{"compound": "Cu substituting for Sc at the coincidence interface of Al₃Sc(111) with Ti-terminated TiN(111)", "system": "one impurity atom per 0.87 nm², near-coincidence match of 1:4 surface cells, in-plane rotation 0°, misfit accommodated by straining TiN -3.4% and -3.4%", "method": "r2SCAN", "remark": "this method missed its lab check; an idealized interface, with no sites tried inside the TiN; the conductor would break within itself first", "Rice-Wang embrittlement energy per solute atom, signed negative for embrittlers and positive for cohesion enhancers, solute ending up on the Al₃Sc fracture surface [eV]": 0.67, "ΔW_sep (solute on the Al₃Sc fracture surface) [J m-2]": 0.12}
{"compound": "In at the Σ5 (001) twist grain boundary in fcc Cu", "system": "one solute atom per 0.64 nm²", "method": "PBEsol", "remark": "only its sign in r2SCAN was checked against measurements", "solute-induced change in the work of separation per solute atom in the Rice-Wang model, lowest-energy site on either fracture surface (negative = embrittling) [eV]": -0.54}
{"compound": "Cu at the Σ5 (310)[001] symmetric tilt grain boundary in fcc Rh", "system": "one solute atom per 0.91 nm²", "method": "r2SCAN", "remark": "only its sign was checked against measurements", "solute-induced change in the work of separation per solute atom in the Rice-Wang model, lowest-energy site on either fracture surface (negative = embrittling) [eV]": -0.58, "ΔW_sep per unit area with the solute on its preferred fracture surface, at the most stable site [J m-2]": -0.10}
{"compound": "Ru substituting for Co at the coincidence interface of Si-terminated CoSi2(111) with β-Si3N4(0001)", "system": "one impurity atom per 0.49 nm², near-coincidence match of 4:1 surface cells, in-plane rotation 0°, misfit accommodated by straining Si₃N₄ -1.2% and -1.2%", "method": "r2SCAN", "remark": "this method missed its lab check; an idealized interface, with no sites tried inside the Si3N4; the fracture surfaces are metastable", "Rice-Wang embrittlement energy per solute atom, signed negative for embrittlers and positive for cohesion enhancers, solute ending up on the CoSi₂ fracture surface [eV]": 0.59, "ΔW_sep (solute on the CoSi₂ fracture surface) [J m-2]": 0.19}
{"compound": "Zn segregant at the Σ3 (111)[1-10] STGB in bcc Mo", "system": "one impurity atom per 0.69 nm²", "method": "PBEsol", "remark": "only its sign in r2SCAN was checked against measurements", "solute-induced change in the work of separation per solute atom in the Rice-Wang model, lowest-energy site on either fracture surface (negative = embrittling) [eV]": -0.82}
{"compound": "N interstitial at the coincidence interface between tetragonal WSi₂(110) and Ta-terminated TaN(0001) (WC structure)", "system": "one impurity atom per 0.71 nm², near-coincidence match of 4:9 surface cells, in-plane rotation 0.2°, misfit accommodated by straining TaN 3.1% and 2.3%", "method": "RPBE", "remark": "the same calculation in r2SCAN missed its lab check; an idealized interface, with no sites tried inside the TaN; the conductor would break within itself first", "Rice-Wang embrittlement energy per solute atom, signed negative for embrittlers and positive for cohesion enhancers, solute ending up on the WSi₂ fracture surface [eV]": -0.19}
{"compound": "Bi at the Cu(111)/TaN(0001) coincidence interface with N-terminated WC-type TaN", "system": "one impurity atom per 0.66 nm², near-coincidence match of 4:3 surface cells, in-plane rotation 30°, misfit accommodated by straining TaN -0.6% and -0.6%", "method": "RPBE", "remark": "the same calculation in r2SCAN missed its lab check; an idealized interface, with no sites tried inside the TaN; the fracture surfaces are metastable", "Δ(2γ_int) per solute atom in the Rice-Wang model, solute on the Cu fracture surface (negative = embrittling) [eV]": -2.21}
{"compound": "interstitial O at the metastable form of the coincidence interface of Al-terminated θ-CuAl2(001) with Ta-terminated WC-type TaN(0001)", "system": "one impurity atom per 1.08 nm², near-coincidence match of 3:15 surface cells, in-plane rotation 15°, misfit accommodated by straining TaN 0.1% and -3.7%", "method": "PBEsol", "remark": "the same calculation in r2SCAN missed its lab check; an idealized interface, with no sites tried inside the TaN; the clean interface may be only metastable; the conductor would break within itself first; the fracture surfaces are metastable", "Rice-Wang embrittlement energy per solute atom, signed negative for embrittlers and positive for cohesion enhancers, solute ending up on the TaN fracture surface [eV]": -1.27}
{"compound": "Cu substituting for Si at the Σ11 (113)[1-10] symmetric tilt grain boundary in fluorite NiSi2", "system": "one solute atom per 0.72 nm²", "method": "RPBE", "remark": "not checked against measurements", "solute-induced change in the work of separation per solute atom in the Rice-Wang model, lowest-energy site on either fracture surface (negative = embrittling) [eV]": 0.46}
{"compound": "S substituting for Co at the coincidence interface of Si-terminated CoSi2(111) with bcc Ta(110)", "system": "solute coverage 1 atom per 1.22 nm², 5:8 coincidence cell, 24.7° rotation, Ta strained 0.5% and -1.5%", "method": "RPBE", "remark": "the same calculation in r2SCAN missed its lab check; an idealized interface, with no sites tried inside the Ta; the conductor would break within itself first", "Rice-Wang embrittlement energy per solute atom, signed negative for embrittlers and positive for cohesion enhancers, solute ending up on the CoSi₂ fracture surface [eV]": -1.76}
{"compound": "Mo at the Ru(0001)/TiN(111) coincidence interface with Ti-terminated TiN", "system": "one impurity atom per 1.01 nm², near-coincidence match of 16:13 surface cells, in-plane rotation 13.9°, misfit accommodated by straining TiN 0.3% and 0.3%", "method": "RPBE", "remark": "the same calculation in r2SCAN missed its lab check; an idealized interface, with no sites tried inside the TiN; the conductor would break within itself first", "Δ(2γ_int) per solute atom in the Rice-Wang model, solute on the Ru fracture surface (negative = embrittling) [eV]": -0.28}
{"compound": "Ni-site Cl at the (110) twin boundary in NiSi (MnP structure type)", "system": "one impurity atom per 0.68 nm²", "method": "PBEsol", "remark": "not checked against measurements; the fracture surfaces are metastable", "solute-induced change in the work of separation per solute atom in the Rice-Wang model, lowest-energy site on either fracture surface (negative = embrittling) [eV]": -5.41}
{"compound": "Ti at the Cu/TiN coincidence phase boundary with (111) planes facing each other and N-terminated TiN", "system": "one impurity atom per 0.66 nm², near-coincidence match of 4:3 surface cells, in-plane rotation 30°, misfit accommodated by straining TiN -2.4% and -2.4%", "method": "PBEsol", "remark": "the same calculation in r2SCAN missed its lab check; an idealized interface, with no sites tried inside the TiN; the two sides sheared, so it depends on the coverage", "Rice-Wang embrittlement energy per solute atom, signed negative for embrittlers and positive for cohesion enhancers, solute ending up on the TiN fracture surface [eV]": -1.81}
{"compound": "Cl on the Si site at the (131) twin boundary in C54 TiSi₂", "system": "one solute per 0.73 nm² of boundary, lattice parameters ordered a < b < c", "method": "r2SCAN", "remark": "not checked against measurements", "solute-induced change in the work of separation per solute atom in the Rice-Wang model, lowest-energy site on either fracture surface (negative = embrittling) [eV]": -3.30, "ΔW_sep per unit area with the solute on its preferred fracture surface, at the most stable site [J m-2]": -0.72, "ΔE_seg,surf vs substitutional site in bulk TiSi₂, most stable site on either fracture surface, negative if bound [eV]": -3.65}
{"compound": "interstitial B at the Σ5 (310)[001] symmetric tilt grain boundary in CsCl-type NiAl", "system": "one solute atom per 0.78 nm²", "method": "r2SCAN", "remark": "not checked against measurements; the host has moments that may be an artifact", "solute-induced change in the work of separation per solute atom in the Rice-Wang model, lowest-energy site on either fracture surface (negative = embrittling) [eV]": 0.26, "ΔW_sep per unit area with the solute on its preferred fracture surface, at the most stable site [J m-2]": 0.05, "free-surface segregation energy ΔE_seg^FS in NiAl, relative to the solute on an interstitial bulk site, for the most stable site on either fracture surface (negative = segregation favored) [eV]": -3.35}
{"compound": "H at the Ir(111)/TaN(0001) coincidence interface with N-terminated WC-type TaN", "system": "one impurity atom per 1.02 nm², near-coincidence match of 16:13 surface cells, in-plane rotation 13.9°, misfit accommodated by straining TaN 2.7% and 2.7%", "method": "PBEsol", "remark": "the same calculation in r2SCAN missed its lab check; an idealized interface, with no sites tried inside the TaN; the fracture surfaces are metastable", "Δ(2γ_int) per solute atom in the Rice-Wang model, solute on the Ir fracture surface (negative = embrittling) [eV]": -0.59}
{"compound": "Si at the coincidence interface of Cu(111) with Si-terminated 3C-SiC(111)", "system": "one impurity atom per 0.72 nm², near-coincidence match of 13:9 surface cells, in-plane rotation 13.9°, misfit accommodated by straining SiC -1.4% and -1.4%", "method": "PBEsol", "remark": "the same calculation in r2SCAN missed its lab check; an idealized interface, with no sites tried inside the SiC; the conductor would break within itself first; includes a transfer of charge that parted faces wouldn't have", "Rice-Wang embrittlement energy per solute atom, signed negative for embrittlers and positive for cohesion enhancers, solute ending up on the SiC fracture surface [eV]": -0.69}
{"compound": "Bi at the coincidence boundary between Cu (111) and Ru (0001)", "system": "solute coverage 1 atom per 0.72 nm², 13:12 coincidence cell, 16.1° rotation, Ru strained -2.7% and -2.7%", "method": "PBEsol", "remark": "the same calculation in r2SCAN missed its lab check; an idealized interface, with no sites tried inside the Ru; the conductor would break within itself first", "Δ(2γ_int) per solute atom in the Rice-Wang model, solute on the Ru fracture surface (negative = embrittling) [eV]": -2.77}
{"compound": "N at the coincidence interface of Rh(111) with cubic (3C) SiC(111) terminated by Si", "system": "one impurity atom per 0.75 nm², near-coincidence match of 4:3 surface cells, in-plane rotation 30°, misfit accommodated by straining SiC 0.7% and 0.7%", "method": "RPBE", "remark": "the same calculation in r2SCAN missed its lab check; an idealized interface, with no sites tried inside the SiC; the conductor would break within itself first; includes a transfer of charge that parted faces wouldn't have", "Rice-Wang embrittlement energy per solute atom, signed negative for embrittlers and positive for cohesion enhancers, solute ending up on the SiC fracture surface [eV]": -2.00}
{"compound": "Ti substituting for Rh at the Σ3 (111)[1-10] symmetric tilt grain boundary in CsCl-type RhAl", "system": "one solute atom per 0.61 nm²", "method": "PBEsol", "remark": "not checked against measurements; the fracture surfaces are metastable", "ΔW_sep per solute atom (Rice-Wang), as-cleaved solute site, negative for embrittlement [eV]": -0.60}
{"compound": "Al substituting for Co at the Σ9 (221)[1-10] symmetric tilt grain boundary in fluorite CoSi2", "system": "one impurity atom per 1.27 nm²", "method": "RPBE", "remark": "not checked against measurements; the fracture surfaces are metastable", "ΔW_sep per solute atom (Rice-Wang), as-cleaved solute site, negative for embrittlement [eV]": -0.59}
{"compound": "nitrogen interstitial at the Σ5 (310)[001] symmetric tilt GB in RuAl (CsCl structure type)", "system": "one impurity atom per 0.84 nm²", "method": "RPBE", "remark": "not checked against measurements", "ΔW_sep per solute atom (Rice-Wang), as-cleaved solute site, negative for embrittlement [eV]": -0.60}
{"compound": "S substituting for W at the (211) twin boundary in C11b WSi2", "system": "one solute atom per 0.85 nm²", "method": "RPBE", "remark": "not checked against measurements", "solute-induced change in the work of separation per solute atom in the Rice-Wang model, lowest-energy site on either fracture surface (negative = embrittling) [eV]": -3.11}
{"compound": "Ta at the symmetric [1-100] tilt grain boundary with (11-24) boundary plane in hcp Ru", "system": "one impurity atom per 0.65 nm²", "method": "PBEsol", "remark": "only its sign in r2SCAN was checked against measurements", "ΔW_sep per solute atom (Rice-Wang), as-cleaved solute site, negative for embrittlement [eV]": -0.01}
{"compound": "S substituting for Ru at the RuAl(110)/N-terminated TiN(111) coincidence interface", "system": "one impurity atom per 1.64 nm², near-coincidence match of 13:21 surface cells, in-plane rotation 11.3°, misfit accommodated by straining TiN 1.7% and -1.2%", "method": "PBEsol", "remark": "the same calculation in r2SCAN missed its lab check; an idealized interface, with no sites tried inside the TiN", "Rice-Wang embrittlement energy per solute atom, signed negative for embrittlers and positive for cohesion enhancers, solute ending up on the RuAl fracture surface [eV]": -1.25}
{"compound": "Cd solute atom in the Σ7 (321)/[-111] symmetric tilt GB in face-centred cubic Al", "system": "one impurity atom per 1.19 nm²", "method": "RPBE", "remark": "only its sign in r2SCAN was checked against measurements", "ΔW_sep per solute atom (Rice-Wang), as-cleaved solute site, negative for embrittlement [eV]": -0.22}
{"compound": "P substituting for Co at the coincidence interface of Si-terminated CoSi2(111) with two sheets of graphene", "system": "interfacial area of 1.10 nm² per solute, 3:7 surface-cell matching, rotated 10.9°, strains of 0.1% and 0.1% applied to the graphene", "method": "RPBE+D4", "remark": "the same calculation in r2SCAN missed its lab check; an idealized interface, with no sites tried inside the graphene", "Rice-Wang embrittlement energy per solute atom, signed negative for embrittlers and positive for cohesion enhancers, solute ending up on the CoSi₂ fracture surface [eV]": 0.09}
{"compound": "interstitial N at the coincidence interface of Al-terminated θ-CuAl2(001) with Ti(0001)", "system": "solute coverage 1 atom per 1.08 nm², 3:15 coincidence cell, 15° rotation, Ti strained 0.1% and -3.6%", "method": "r2SCAN", "remark": "this method missed its lab check; an idealized interface, with no sites tried inside the Ti; the partner has distorted; the host has moments that may be an artifact; the interface was relaxed in a higher electronic state; may not be fully relaxed; the conductor would break within itself first", "Δ(2γ_int) per solute atom in the Rice-Wang model, solute on the Ti fracture surface (negative = embrittling) [eV]": -0.38, "W_sep(segregated) − W_sep(clean), solute on the Ti free surface [J m-2]": -0.06}
{"compound": "molybdenum at the coincidence-lattice interface of copper (111) with the (0001) face of β-phase Si₃N₄", "system": "one impurity atom per 0.50 nm², near-coincidence match of 9:1 surface cells, in-plane rotation 0°, misfit accommodated by straining Si₃N₄ -0.3% and -0.3%", "method": "RPBE", "remark": "the same calculation in r2SCAN missed its lab check; an idealized interface, with no sites tried inside the Si3N4; the conductor would break within itself first; the fracture surfaces are metastable; includes a transfer of charge that parted faces wouldn't have", "Rice-Wang embrittlement energy per solute atom, signed negative for embrittlers and positive for cohesion enhancers, solute ending up on the Si₃N₄ fracture surface [eV]": 0.08}
{"compound": "Cl substituting for Ti at the coincidence interface of C54 TiSi2(001) with bcc Ta(110)", "system": "area per solute atom 1.18 nm², surface unit cell ratio 6:15, rotation angle 10.7°, Ta strain 1.6% and 0.2%, axis convention a < b < c", "method": "r2SCAN", "remark": "this method missed its lab check; an idealized interface, with no sites tried inside the Ta; the conductor would break within itself first", "Rice-Wang embrittlement energy per solute atom, signed negative for embrittlers and positive for cohesion enhancers, solute ending up on the TiSi₂ fracture surface [eV]": -2.53, "ΔW_sep (solute on the TiSi₂ fracture surface) [J m-2]": -0.34}
{"compound": "Ag at the coincidence interface of Cu(111) with bcc Ta(110)", "system": "solute coverage 1 atom per 0.78 nm², 14:10 coincidence cell, 10.2° rotation, Ta strained 3.1% and -2.7%", "method": "r2SCAN", "remark": "this method missed its lab check; an idealized interface, with no sites tried inside the Ta; the conductor would break within itself first", "Δ(2γ_int) per solute atom in the Rice-Wang model, solute on the Cu fracture surface (negative = embrittling) [eV]": -0.41, "W_sep(segregated) − W_sep(clean), solute on the Cu free surface [J m-2]": -0.08}
{"compound": "Cl replacing Cu at the (101)[010] STGB in θ-CuAl₂", "system": "one impurity atom per 0.92 nm²", "method": "RPBE", "remark": "not checked against measurements; a lower structure of the clean boundary exists", "ΔW_sep per solute atom (Rice-Wang), as-cleaved solute site, negative for embrittlement [eV]": -2.48}